Computed values

[DFT (LDA)] ordered Sn0.25Si0.75 [P3m1]: lowest optical phonon frequency at Γ (imaginary shown as negative) = 66.10 cm^-1
[non-SCC DFTB (tight binding)] α-quartz SiO2 [P3221], +1% biaxial strain in the (0001) plane: lowest optical phonon frequency at Γ (imaginary shown as negative) = 104.2 cm^-1
[vdW-DF-C09] marcasite-type ruthenium diantimonide, (001) biaxial strain, ε = +1.2%: lowest optical phonon frequency at Γ (imaginary shown as negative) = 87.68 cm^-1
[PET-OMat-S (machine-learned potential)] In4PAs2Sb [Pmm2]: lowest optical phonon frequency at Γ (imaginary shown as negative) = 41.73 cm^-1
[MACE-MPA-0 (machine-learned potential)] Pt2Pd3Fe5 [R-3m]: lowest optical phonon frequency at Γ (imaginary shown as negative) = 17.28 cm^-1
[rigid-ion Morse (force field)] TiZrMg2O6 [Fm-3m]: lowest optical phonon frequency at Γ (imaginary shown as negative) = -249.5 cm^-1
[PET-OMat-S (machine-learned potential)] Ni2Co2SiGe [P3m1]: lowest optical phonon frequency at Γ (imaginary shown as negative) = 101.4 cm^-1
[MACE-MPA-0 (machine-learned potential)] CuAu-ordered In0.5Ga0.5Sb [P-4m2], +2.4% strain along [100], no Poisson relaxation: lowest optical phonon frequency at Γ (imaginary shown as negative) = 52.38 cm^-1
[EAM (force field)] Mo2Ta [P-3m1]: lowest optical phonon frequency at Γ (imaginary shown as negative) = 124.5 cm^-1
[DFT-PBEsol] Na6S5O [P31m], -1.5% equibiaxial strain in (0001), other strain components zero: lowest optical phonon frequency at Γ (imaginary shown as negative) = 42.17 cm^-1
[PET-OMat-S (machine-learned potential)] BaHfS3 (barium hafnium sulfide) [P63/mmc]: lowest optical phonon frequency at Γ (imaginary shown as negative) = -80.97 cm^-1
[DFT-PBEsol] Heusler Ru2AlTi [Fm-3m]: lowest optical phonon frequency at Γ (imaginary shown as negative) = 191.8 cm^-1
[MACE-MPA-0 (machine-learned potential)] Nb2ScLiO6 [P4/mmm]: lowest optical phonon frequency at Γ (imaginary shown as negative) = -289.5 cm^-1
[WC] Mg2AgCd [Fm-3m]: lowest optical phonon frequency at Γ (imaginary shown as negative) = 89.37 cm^-1
[DFT-PBE] 3C-aluminium nitride, -0.75% axial strain in the [111] direction: lowest optical phonon frequency at Γ (imaginary shown as negative) = 645.9 cm^-1, mean high-frequency relative permittivity = 4.574, mean long-wavelength refractive index = 2.139, extraordinary minus ordinary refractive index = -0.005; vs measured: unstrained AlN (P63mc): refractive index = 2.1 (infrared); unstrained AlN (zinc blende, F-43m): electronic permittivity = 4.2
[MACE-MPA-0 (machine-learned potential)] In6P5N [P31m]: lowest optical phonon frequency at Γ (imaginary shown as negative) = 58.90 cm^-1